r2SCAN gives Bi1 Li1 O4 Si1 in No. 62 a net magnetization of 0.00 μB/atom.
r2SCAN+rVV10 predicts that ZnC4H2O4·2H2O in No. 9 has a B0 of 31 GPa.
r2SCAN+rVV10 predicts that the (301) surface of KInTe2 in I4/mcm has a γ_surf of 0.38 J m⁻².
r2SCAN+rVV10 gives Zn4TeS3 in P-43m a V/N of 21.4 Å³/atom.
the study of a defect in DD-RSH-CAM (with r2SCAN's lattice and size correction) gives the point defect Vac_S in MgSc2S4 thiospinel a distance of the deepest charge transition level from the closer band edge, calculated with DD-RSH-CAM of 0.64 eV and an anion vacancy donor level below the conduction band minimum (DD-RSH-CAM) of 0.64 eV.
r2SCAN+rVV10 gives K2ZnS2 in Ibam a shear modulus of 13 GPa and an E of 35 GPa.
r2SCAN gives Ga1 Ta3 in No. 86 a ρ_calc of 14.65 g/cc, a formation energy with respect to competing phases of 46 meV per atom, a crystal binding energy relative to isolated atoms of 6.86 eV per atom and a density of states at the Fermi energy of 0.66 per eV per atom.
r2SCAN predicts that the (105) facet of C1 Hf3 N2 in No. 71 has an electron work function of 2.31 eV.